Simulation summary

Q: What does r2SCAN molecular dynamics give for the recoil ejection of Si from the surface of bare NiSi(010), in the setting Pnma, whose b is the shortest axis (kick along the outward normal to the Si atom, which has 4 Si-Ni and 1 Si-Si bonds to the surface and lies 0.01 Å below the highest atom, 1.13 nm² cell at 0 K, one trajectory after a recoil of 7.208 eV)?
A: The local magnetic moment in the atomic spheres of the Si at 7.75 fs is 0.00 μB, the local magnetic moment in the atomic spheres of the Si at 15.96 fs is 0.00 μB, the local magnetic moment in the atomic spheres of the Si at 23.47 fs is 0.00 μB, the local magnetic moment in the atomic spheres of the Si at 33.77 fs is 0.18 μB, the local magnetic moment in the atomic spheres of the Si at 45.98 fs is 0.39 μB and the local magnetic moment in the atomic spheres of the Si at 60.39 fs is 0.50 μB.